Calculated properties

amorphous SiO2 with 4.1 OH per nm², MoCl5 adsorbed on a full inhibitor layer of trimethoxy(phenyl)silane (bound by SiPh(OMe)3 + H* → SiC8H11O2* + CH4O; 2.1 per nm²), less one molecule per cell,, 1.45 nm² cell, gas at 10 Pa
functional: transition-state theory on optB88-vdW//r²SCAN+rVV10
remark: not checked against measurements; one patch of a glass that a learned potential made; the reference layer relaxed to a lower form; the slab has a lower form; with estimated vibrations
log10 of the equilibrium fractional coverage by the intact molecule at 400 °C, ignoring reactions: -3.6

amorphous Si3N4 with 4.3 NH2 and 4.3 NH per 100 Å² of surface, 1-octanethiol adsorbed, 2.33 nm² cell, gas at 10 Pa
functional: transition-state theory on HSE06-D3(BJ)//r²SCAN+rVV10
remark: not checked against measurements; one patch of a glass that a learned potential made; the slab has a lower form
log10 of the equilibrium fractional coverage by the intact molecule at 250 °C, ignoring reactions: -4.4

bare copper(111), H2O adsorbed on a full inhibitor layer of benzotriazole (bound by benzotriazole → C6H4N3* + ½ H2; 4.7 per nm²), 1.48 nm² cell, gas at 10 Pa
functional: transition-state theory on rev-vdW-DF2//r²SCAN+rVV10
remark: r2SCAN+rVV10 missed its lab check on layers' densities and losses; includes a rearrangement of the surface
log10 of the equilibrium fractional coverage by the intact molecule at 250 °C, ignoring reactions: -9.7

bare tungsten(110), bis(ethylcyclopentadienyl)ruthenium adsorbed on a full inhibitor layer of aniline (bound by aniline → C6H6N* + ½ H2; 2.0 per nm²), less one molecule per cell,, 1.48 nm² cell, gas at 10 Pa
functional: transition-state theory on r²SCAN+rVV10
remark: not checked against measurements; with estimated vibrations
log10 of the equilibrium fractional coverage by the intact molecule at 250 °C, ignoring reactions: 0.0

amorphous HfO2 with 6.7 OH per nm², trichloro(cyclopentadienyl)hafnium adsorbed, 1.19 nm² cell, gas at 10 Pa
functional: transition-state theory on HSE06-D3(BJ)//r²SCAN+rVV10
remark: not checked against measurements; one patch of a glass that a learned potential made
log10 of the equilibrium fractional coverage by the intact molecule at 250 °C, ignoring reactions: 0.0

bare ruthenium(0001), MoCl5 adsorbed on a full inhibitor layer of butanal (bound by butanal → C4H7O* + ½ H2; 3.8 per nm²), 1.57 nm² cell, gas at 10 Pa
functional: transition-state theory on r²SCAN+rVV10
remark: not checked against measurements; it binds more strongly between the inhibitors; the adsorbed precursor is ionized, so this holds only at about one per cell; with estimated vibrations
log10 of the equilibrium fractional coverage by the intact molecule at 400 °C, ignoring reactions: -2.9

bare TiN(100) surface, tricarbonyl(2,3-dimethylbutadiene)ruthenium adsorbed on a full inhibitor layer of butanal (bound by butanal → C4H7O* + ½ H2; 5.6 per nm²), less one molecule per cell,, 1.78 nm² cell, gas at 10 Pa
functional: transition-state theory on rev-vdW-DF2//r²SCAN+rVV10
remark: not checked against measurements; its electronic state is in doubt; with estimated vibrations
log10 of the equilibrium fractional coverage by the intact molecule at 250 °C, ignoring reactions: -11.0

amorphous Al2O3 with 7.2 OH per nm², bis(cyclopentadienyl)dihydridomolybdenum adsorbed on a full inhibitor layer of acetic acid (bound by AcOH + OH* → C2H3O2* + H2O; 5.4 per nm²), 1.11 nm² cell, gas at 10 Pa
functional: transition-state theory on rev-vdW-DF2//r²SCAN+rVV10
remark: not checked against measurements; one patch of a glass that a learned potential made; the reference layer relaxed to a lower form; the slab has a lower form; with estimated vibrations
log10 of the equilibrium fractional coverage by the intact molecule at 250 °C, ignoring reactions: -8.7